First-principles data

Q: What does mTASK give for Ba<sub>2</sub>SrUO<sub>6</sub> in #225 (remark: doubtful)?
A: The hole mass (harmonic mean over directions) is 1.374 m_e.

Task: estimate the GGA-PBEsol result for LaLuV<sub>2</sub>O<sub>8</sub> in #119 (-0.8% (100) biaxial strain).
Answer: volume 13.6 Å³/atom

Q: What does PBEsol+DMFT give for FeIr<sub>4</sub>In<sub>3</sub> in #123 (-1.2% (001) biaxial strain)?
A: The largest lasting moment of a d shell in the paramagnet is 2.842 μB and the largest instantaneous moment of a d shell is 3.002 μB.

Q: What does DFT-LDA give for ZrRuMnAl in F-43m?
A: The density of states within about 0.2 eV of the Fermi level is 1.089 states/eV per atom, the mean Fermi velocity is 1.882 10⁵ m/s, the spin polarisation near the Fermi level is -82.80 % and the largest spin moment on one atom is 1.700 μB.

Task: estimate the PET-OMat-S (machine-learned potential) result for Fe<sub>2</sub>Pt<sub>2</sub>PdNi<sub>2</sub> in #12 (uniaxial strain ∥ [001]: +0.5%).
Answer: energy relative to the unstrained cell 0.202 meV/atom and uniaxial stress, positive in tension 0.992 GPa

Q: What does HSE give for Ca3LaSe4 in Cmmm?
A: The calculated band gap is 0.00 eV.

Q: What does r²SCAN give for CdHgS2 in P4/mmm?
A: The elastic constant C13 is 64.01 GPa, the elastic constant C33 is 111.1 GPa, the elastic constant C44 is 29.67 GPa, the Poisson's ratio (Hill average) is 0.349, the longitudinal speed of sound in a polycrystal is 3.920 km/s and the transverse speed of sound in a polycrystal is 1.888 km/s.

Q: What does GGA-PBEsol give for InGa<sub>3</sub>P<sub>3</sub>Sb in #156?
A: The elastic constant C44 is 30.70 GPa, the Poisson's ratio (Hill average) is 0.272, the Vickers hardness (empirical estimate) is 5.422 GPa, the longitudinal speed of sound in a polycrystal is 4.905 km/s, the transverse speed of sound in a polycrystal is 2.744 km/s and the elastic Debye temperature is 317.7 K.